crystal  case  theory  remark  result
aluminum–selenium neutral-atom pair in isolation  positive sign corresponds to δ+ on Se, lowest electronic state obtained  scalar-relativistic r²SCAN  -  dipole moment at a separation of 1.2 Å -0.13 D; dipole moment at a separation of 1.3 Å -0.66 D; dipole moment at a separation of 1.4 Å -1.16 D; dipole moment at a separation of 1.5 Å -1.59 D; dipole moment at a separation of 1.6 Å -1.96 D; dipole moment at a separation of 1.8 Å -2.57 D
amorphous phase of In-Ga-Zn-O with 10:1:1 cation stoichiometry  O atom (of a hydroxyl; neighbours In at 2.23 Å (which has 6 O), In at 2.35 Å (6 O), In at 2.41 Å (6 O); H at 0.971 Å; 0.97 Å from the defect) at interstitial H (charge +1; as a hydroxyl; nearest metals In at 2.5 Å, In at 2.6 Å, In at 2.6 Å, In at 2.9 Å and In at 3.1 Å), broadened by 1 eV, energy scale aligned to the experimental peak of ZnO  r²SCAN with a full core hole  not checked against measurements; a learned potential made the glass  O K-edge σ_abs at peak 1 of 2 1.55 Mb; X-ray absorption cross-section σ at the 2nd of 2 O K-edge peaks 0.93 Mb
neon–hafnium neutral-atom pair in isolation  zero of energy at infinitely separated atoms, lowest electronic state obtained  scalar-relativistic CCSD(T)  not checked against measurements; lacks spin-orbit coupling, which matters here; less sure, as one determinant describes the pair poorly  two-body interaction energy at 0.8 Å separation 190.6 eV; two-body interaction energy at 0.9 Å separation 118.0 eV
gas-phase reaction Ru(CO)4(py) → Ru(CO)4 + pyridine  py: pyridine  a collision-limit estimate on CCSD(T)//PBE0-D3(BJ)  not checked against measurements  log10 of an upper bound on the high-pressure rate constant in s⁻¹ at 200 °C 6.5; log10 of an upper bound on the high-pressure rate constant in s⁻¹ at 300 °C 8.6; log10 of an upper bound on the high-pressure rate constant in s⁻¹ at 400 °C 10.0